crystal, symmetry, functional, result
Pt₂Ga, Pnma, r²SCAN, absorptive part of the interband relative permittivity at 3 eV 13; absorptive part of the interband relative permittivity at 5 eV 7.6
MgTaRhIr, F-43m, r²SCAN, absorptive part of the interband relative permittivity at 3 eV 17; absorptive part of the interband relative permittivity at 5 eV 13
Ti₆TaIr₅, Immm, r²SCAN, absorptive part of the interband relative permittivity at 3 eV 18; absorptive part of the interband relative permittivity at 5 eV 15
La₄RuPt₂, Pbam, r²SCAN, absorptive part of the interband relative permittivity at 3 eV 12; absorptive part of the interband relative permittivity at 5 eV 7.5
Zr₂Rh₅In, Pbam, r²SCAN, absorptive part of the interband relative permittivity at 3 eV 26; absorptive part of the interband relative permittivity at 5 eV 9.7
Zr₃IrS, Cmcm, r²SCAN, absorptive part of the interband relative permittivity at 0.5 eV 52; absorptive part of the interband relative permittivity at 0.75 eV 48; absorptive part of the interband relative permittivity at 1 eV 35; absorptive part of the interband relative permittivity at 1.25 eV 30; absorptive part of the interband relative permittivity at 1.5 eV 28; absorptive part of the interband relative permittivity at 2 eV 21
FeNi, I4₁/amd, r²SCAN, absorptive part of the interband relative permittivity at 3 eV 16; absorptive part of the interband relative permittivity at 5 eV 5.8
WFe₂Ir, P4/mmm, r²SCAN, absorptive part of the interband relative permittivity at 3 eV 24; absorptive part of the interband relative permittivity at 5 eV 10
ordered MoAs₁.₅P₀.₅, Cm, r²SCAN, absorptive part of the interband relative permittivity at 3 eV 20; absorptive part of the interband relative permittivity at 5 eV 20
Nb₆Si₅, Ibam, r²SCAN, absorptive part of the interband relative permittivity at 0.5 eV 83; absorptive part of the interband relative permittivity at 0.75 eV 51; absorptive part of the interband relative permittivity at 1 eV 39; absorptive part of the interband relative permittivity at 1.25 eV 34; absorptive part of the interband relative permittivity at 1.5 eV 26; absorptive part of the interband relative permittivity at 2 eV 19
Cu₄Ag₃, C2/m, r²SCAN, absorptive part of the interband relative permittivity at 0.5 eV 33; absorptive part of the interband relative permittivity at 0.75 eV 13; absorptive part of the interband relative permittivity at 1 eV 8.1; absorptive part of the interband relative permittivity at 1.25 eV 3.9; absorptive part of the interband relative permittivity at 1.5 eV 2.1; absorptive part of the interband relative permittivity at 2 eV 4.6
Ba₂RhSn₂, C2/m, r²SCAN, absorptive part of the interband relative permittivity at 0.5 eV 32; absorptive part of the interband relative permittivity at 0.75 eV 24; absorptive part of the interband relative permittivity at 1 eV 23; absorptive part of the interband relative permittivity at 1.25 eV 18; absorptive part of the interband relative permittivity at 1.5 eV 16; absorptive part of the interband relative permittivity at 2 eV 12
Cu₅Ag₂, C2/m, r²SCAN, absorptive part of the interband relative permittivity at 0.5 eV 38; absorptive part of the interband relative permittivity at 0.75 eV 17; absorptive part of the interband relative permittivity at 1 eV 6.7; absorptive part of the interband relative permittivity at 1.25 eV 3.3; absorptive part of the interband relative permittivity at 1.5 eV 1.9; absorptive part of the interband relative permittivity at 2 eV 5.9
Y₂Zn₄Ga₃Al, P4̄m2, r²SCAN, absorptive part of the interband relative permittivity at 0.5 eV 29; absorptive part of the interband relative permittivity at 0.75 eV 20; absorptive part of the interband relative permittivity at 1 eV 25; absorptive part of the interband relative permittivity at 1.25 eV 28; absorptive part of the interband relative permittivity at 1.5 eV 31; absorptive part of the interband relative permittivity at 2 eV 24
MgCrSe2, P4/mmm, r²SCAN, absorptive part of the interband relative permittivity at 0.5 eV 11; absorptive part of the interband relative permittivity at 0.75 eV 20; absorptive part of the interband relative permittivity at 1 eV 5.0; absorptive part of the interband relative permittivity at 1.25 eV 1.4; absorptive part of the interband relative permittivity at 1.5 eV 0.88; absorptive part of the interband relative permittivity at 2 eV 0.45
TiTaGe2Sb2, P4mm, r²SCAN, absorptive part of the interband relative permittivity at 0.5 eV 23; absorptive part of the interband relative permittivity at 0.75 eV 18; absorptive part of the interband relative permittivity at 1 eV 19; absorptive part of the interband relative permittivity at 1.25 eV 14; absorptive part of the interband relative permittivity at 1.5 eV 13; absorptive part of the interband relative permittivity at 2 eV 22
Y₃Ru₃Ga₈, Immm, r²SCAN, absorptive part of the interband relative permittivity at 0.5 eV 76; absorptive part of the interband relative permittivity at 0.75 eV 53; absorptive part of the interband relative permittivity at 1 eV 39; absorptive part of the interband relative permittivity at 1.25 eV 24; absorptive part of the interband relative permittivity at 1.5 eV 24; absorptive part of the interband relative permittivity at 2 eV 18
ThZn₄, I4/mmm, r²SCAN, absorptive part of the interband relative permittivity at 3 eV 8.6; absorptive part of the interband relative permittivity at 5 eV 13
Sc₃Pt₂CuIn₃, P6̄2m, r²SCAN, absorptive part of the interband relative permittivity at 0.5 eV 23; absorptive part of the interband relative permittivity at 0.75 eV 12; absorptive part of the interband relative permittivity at 1 eV 23; absorptive part of the interband relative permittivity at 1.25 eV 36; absorptive part of the interband relative permittivity at 1.5 eV 37; absorptive part of the interband relative permittivity at 2 eV 23
Rh2NiGa, Fm-3m, r²SCAN, absorptive part of the interband relative permittivity at 3 eV 13; absorptive part of the interband relative permittivity at 5 eV 6.1
Li3Rh2Zn, Fddd, r²SCAN, absorptive part of the interband relative permittivity at 3 eV 13; absorptive part of the interband relative permittivity at 5 eV 3.6
BaRh₂GaSn, I4mm, r²SCAN, absorptive part of the interband relative permittivity at 0.5 eV 29; absorptive part of the interband relative permittivity at 0.75 eV 22; absorptive part of the interband relative permittivity at 1 eV 22; absorptive part of the interband relative permittivity at 1.25 eV 27; absorptive part of the interband relative permittivity at 1.5 eV 22; absorptive part of the interband relative permittivity at 2 eV 16
Ca₂Pt₃AgSn₄, P4̄m2, r²SCAN, absorptive part of the interband relative permittivity at 3 eV 6.2; absorptive part of the interband relative permittivity at 5 eV 6.9
Ni2CuAl, Fm-3m, r²SCAN, absorptive part of the interband relative permittivity at 3 eV 7.1; absorptive part of the interband relative permittivity at 5 eV 7.3
Ta₆RhAu, Pm3̄, r²SCAN, absorptive part of the interband relative permittivity at 3 eV 17; absorptive part of the interband relative permittivity at 5 eV 9.9
MgTaCo₂, P4/mmm, r²SCAN, absorptive part of the interband relative permittivity at 3 eV 22; absorptive part of the interband relative permittivity at 5 eV 12
Ru₃Ir, Pmmn, r²SCAN, absorptive part of the interband relative permittivity at 0.5 eV 43; absorptive part of the interband relative permittivity at 0.75 eV 42; absorptive part of the interband relative permittivity at 1 eV 39; absorptive part of the interband relative permittivity at 1.25 eV 34; absorptive part of the interband relative permittivity at 1.5 eV 40; absorptive part of the interband relative permittivity at 2 eV 49
SrMg₂Si₂, I4/mmm, r²SCAN, absorptive part of the interband relative permittivity at 0.5 eV 5.6; absorptive part of the interband relative permittivity at 0.75 eV 5.0; absorptive part of the interband relative permittivity at 1 eV 5.9; absorptive part of the interband relative permittivity at 1.25 eV 6.5; absorptive part of the interband relative permittivity at 1.5 eV 13; absorptive part of the interband relative permittivity at 2 eV 17
Sr₇Pd₂Ag₂, Imm2, r²SCAN, absorptive part of the interband relative permittivity at 3 eV 4.9; absorptive part of the interband relative permittivity at 5 eV 2.3
Mg₃RhAg₂In₃, P6̄2m, r²SCAN, absorptive part of the interband relative permittivity at 0.5 eV 99; absorptive part of the interband relative permittivity at 0.75 eV 48; absorptive part of the interband relative permittivity at 1 eV 36; absorptive part of the interband relative permittivity at 1.25 eV 28; absorptive part of the interband relative permittivity at 1.5 eV 30; absorptive part of the interband relative permittivity at 2 eV 20
TiCuGeSi, P4/nmm, r²SCAN, absorptive part of the interband relative permittivity at 0.5 eV 43; absorptive part of the interband relative permittivity at 0.75 eV 24; absorptive part of the interband relative permittivity at 1 eV 25; absorptive part of the interband relative permittivity at 1.25 eV 26; absorptive part of the interband relative permittivity at 1.5 eV 33; absorptive part of the interband relative permittivity at 2 eV 23
SrLaAuIn, F4̄3m, r²SCAN, absorptive part of the interband relative permittivity at 0.5 eV 17; absorptive part of the interband relative permittivity at 0.75 eV 42; absorptive part of the interband relative permittivity at 1 eV 27; absorptive part of the interband relative permittivity at 1.25 eV 17; absorptive part of the interband relative permittivity at 1.5 eV 20; absorptive part of the interband relative permittivity at 2 eV 18